CsPbBiF6 (C2/m, monoclinic) | hybrid DFT (HSE06) | calculated lowest direct bandgap: 5.42 eV
CdNiTc2O6 (R3) | r2SCAN+U | formation enthalpy: -1.53 eV/atom
C4H2S4 (P1) | r2SCAN+D4 | volume: 15.6 Å³ per atom
Na5CoO4F2 (C2/c) | DFT (r2SCAN) | maximum local magnetic moment: 2.86 μ_B | saturation magnetisation μ_0M_s: 0.00 T | energy advantage of parallel spin alignment over the best alternative arrangement: -44 meV per magnetic atom
K2CrO3 (Cmcm, orthorhombic) | DFT (r2SCAN) | volume: 17.9 Å³ per atom
ScF3 (Fd-3m) | DFT (r2SCAN) | formation enthalpy: -4.23 eV/atom [experimental value: ScF3 (Pm-3m): formation enthalpy -389.4 kcal/mol (298 K)]
La4Cu3Sb8 (I-42m) | r2SCAN+rVV10 | crystal density: 7.29 g/cm^3 | energy relative to the most stable decomposition products: -2 meV atom⁻¹ | cohesive energy per atom: 4.33 eV/atom | total DOS at the Fermi energy: 0.34 per eV per atom
GdAg3 (Pm-3m, cubic) | DFT (r2SCAN) | maximum local magnetic moment: 7.20 μ_B | saturation magnetisation μ_0M_s: 0.00 T | unsigned degree of spin polarisation at EF: 0.0 % | energy advantage of parallel spin alignment over the best alternative arrangement: -6 meV per magnetic atom